Computed values

## AlFe3, (110)-oriented film, about 8 Å thick, with lithium in place of the outermost iron
PBE results
density of states within about 0.2 eV of the Fermi level: 0.711 states/eV per atom
spin polarisation near the Fermi level: -24.29 %
largest spin moment on one atom: 2.190 μB

## SnZrSe4 [P2/m]
WC results
density of states within about 0.2 eV of the Fermi level: 0.249 states/eV per atom

## B20 NiSi, (110) surface plane, d_slab = 9.5 Å
LDA results
density of states within about 0.2 eV of the Fermi level: 0.407 states/eV per atom

## In2Na [P6/mmm], (10-11) surface plane, d_slab = 5.5 Å
r2SCAN results
density of states within about 0.2 eV of the Fermi level: 0.723 states/eV per atom

## Hf3O8 [Cmmm], (010) surface plane, d_slab = 11.2 Å
PBEsol results
density of states within about 0.2 eV of the Fermi level: 1.203 states/eV per atom

## rock-salt CeTe
RPBE results
density of states within about 0.2 eV of the Fermi level: 3.934 states/eV per atom
spin polarisation near the Fermi level: 77.16 %
largest spin moment on one atom: 0.790 μB
observed: ordered moment 0.2 μB (NaCl structure, for Ce)

## AlNiRuTi [P4mm]
PBE results
density of states within about 0.2 eV of the Fermi level: 0.368 states/eV per atom
mean Fermi velocity: 3.728 10⁵ m/s

## PdSe [P6_3/mmc]
AM05 results
density of states within about 0.2 eV of the Fermi level: 0.461 states/eV per atom
mean Fermi velocity: 4.856 10⁵ m/s

## ordered W0.5Mo0.5 [Imma]
PBEsol results
density of states within about 0.2 eV of the Fermi level: 0.521 states/eV per atom
mean Fermi velocity: 7.266 10⁵ m/s

## MoW2TaN4 [P3m1], (11-20) surface plane, d_slab = 4.3 Å
PBE results
density of states within about 0.2 eV of the Fermi level: 0.470 states/eV per atom

## AlTiC2 [R-3m], (10-10) surface plane, d_slab = 4.4 Å
PBE results
density of states within about 0.2 eV of the Fermi level: 0.484 states/eV per atom

## RuWAl [P3m1]
r2SCAN results
density of states within about 0.2 eV of the Fermi level: 0.718 states/eV per atom
mean Fermi velocity: 4.077 10⁵ m/s

## WMoC [P3m1], (11-20) surface, 6.1 Å film
PBE results
density of states within about 0.2 eV of the Fermi level: 0.800 states/eV per atom

## BiYbSb [Amm2], (010) surface plane, d_slab = 9.1 Å
r2SCAN results
remark: doubtful
density of states within about 0.2 eV of the Fermi level: 0.867 states/eV per atom

## tetrataenite (FeNi), (110) surface plane, d_slab = 7.0 Å
LDA results
density of states within about 0.2 eV of the Fermi level: 1.050 states/eV per atom
spin polarisation near the Fermi level: -58.09 %
largest spin moment on one atom: 2.851 μB

## MoHfP [P-62m]
PBE results
remark: doubtful: the k-mesh, or the interpolation on it, may be too coarse
density of states within about 0.2 eV of the Fermi level: 0.393 states/eV per atom